First-principles data

Task: estimate the GAM result for ordered Zr<sub>0.5</sub>Hf<sub>0.5</sub>V<sub>2</sub> (No. 216) (using the ZrV<sub>4</sub>W cell parameters).
Answer: density of states within about 0.2 eV of the Fermi level 2.250 states/eV per atom

Task: estimate the PBEsol result for WC (Cmcm) (on the lattice of WB).
Answer: density of states within about 0.2 eV of the Fermi level 0.453 states/eV per atom and mean Fermi velocity 6.111 10⁵ m/s

Q: What does r2SCAN give for Co<sub>2</sub>NiGe<sub>2</sub> (No. 160) (at 12 GPa)?
A: The density of states within about 0.2 eV of the Fermi level is 0.463 states/eV per atom.

Task: estimate the SCAN+rVV10 result for LaSc<sub>3</sub>S<sub>4</sub> (No. 221) (-1.5% (001) biaxial strain).
Answer: density of states within about 0.2 eV of the Fermi level 0.528 states/eV per atom, energy relative to the unstrained cell 8.630 meV/atom and mean in-plane stress, positive in tension -4.407 GPa

Q: What does PBEsol give for zinc-blende manganese mononitride (No. 216)?
A: The density of states within about 0.2 eV of the Fermi level is 0.578 states/eV per atom, the mean Fermi velocity is 1.407 10⁵ m/s, the shear modulus (Hill average) is 21.64 GPa, the Young's modulus (Hill average) is 63.39 GPa, the elastic constant C11 is 359.1 GPa and the elastic constant C12 is 266.5 GPa.

Task: estimate the v2-sregTM result for MnFe2Si (Fm-3m) (+1.2% shear strain between [110] and [001]).
Answer: density of states within about 0.2 eV of the Fermi level 0.977 states/eV per atom, mean Fermi velocity 1.327 10⁵ m/s, spin polarisation near the Fermi level 99.06 % and largest spin moment on one atom 2.414 μB

Task: estimate the rVV10 result for ordered SrGa<sub>0.5</sub>Al<sub>0.5</sub> (No. 160).
Answer: density of states within about 0.2 eV of the Fermi level 0.572 states/eV per atom

Q: What does BEEF-vdW give for TiCoCu (No. 63)?
A: The density of states within about 0.2 eV of the Fermi level is 0.461 states/eV per atom.

Q: What does HSE06 give for WPd<sub>2</sub> (No. 139)?
A: The density of states within about 0.2 eV of the Fermi level is 0.368 states/eV per atom and the mean Fermi velocity is 2.658 10⁵ m/s.

Task: estimate the PBEsol result for TaPtGe (P21/m).
Answer: density of states within about 0.2 eV of the Fermi level 0.367 states/eV per atom, shear modulus (Hill average) 75.37 GPa, Young's modulus (Hill average) 200.8 GPa, Poisson's ratio (Hill average) 0.332, longitudinal speed of sound in a polycrystal 4.384 km/s and transverse speed of sound in a polycrystal 2.199 km/s

Task: estimate the TPSS result for LaAgPdAu (No. 47) (using the LaRhPdAu cell parameters).
Answer: density of states within about 0.2 eV of the Fermi level 0.737 states/eV per atom and mean Fermi velocity 3.928 10⁵ m/s

Q: What does LDA give for VFe<sub>3</sub> (No. 221) (+1% strain along [111], no Poisson relaxation) (remark: doubtful)?
A: The density of states within about 0.2 eV of the Fermi level is 1.363 states/eV per atom, the mean Fermi velocity is 2.572 10⁵ m/s, the spin polarisation near the Fermi level is -25.97 % and the largest spin moment on one atom is 1.617 μB.

Q: What does LDA (VWN) give for ZrRu<sub>4</sub>Ga<sub>3</sub> (No. 123)?
A: The density of states within about 0.2 eV of the Fermi level is 0.790 states/eV per atom.

Q: What does rVV10 give for Ti<sub>2</sub>Hg (No. 139)?
A: The density of states within about 0.2 eV of the Fermi level is 0.923 states/eV per atom and the mean Fermi velocity is 2.436 10⁵ m/s.

Task: estimate the HSE06 result for AuAg (No. 227) (remark: doubtful).
Answer: density of states within about 0.2 eV of the Fermi level 0.262 states/eV per atom

Task: estimate the MS-B86bl result for Hf2In2N (R-3m) (at 4 GPa).
Answer: density of states within about 0.2 eV of the Fermi level 0.362 states/eV per atom